With GGA-PBEsol, we obtain for the open step along [11$\bar{2}$] on the Ti-terminated (111) surface of TiN (titanium(III) nitride) (Fm$\bar{3}$m) ((153) vicinal surface, unreconstructed, single-layer step, terrace 4.5 Å, lowest-energy edge termination in PBEsol at midway chemical potentials, lowest-coordinated atom Ti with 3 neighbours, nonstoichiometric with +1 N per period w.r.t. bulk and terraces) a reduction in step energy per period due to relaxation of 645 meV, a number of missing neighbors within 2.53 Å per step period, in excess of those of the terraces of 0.00, a period along the step edge of 5.16 Å and a step height of 2.43 Å. Calculations on the open step along [11-2] on the (111) surface of Ni (Fm-3m) (unreconstructed, one layer high, from the vicinal (243) surface with terraces 7.3 Å wide) with GGA-PBEsol yield a reduction in step energy per period due to relaxation of 97 meV, a number of missing neighbors within 2.94 Å per step period, in excess of those of the terraces of 4, a period along the step edge of 4.24 Å and a step height of 2.00 Å.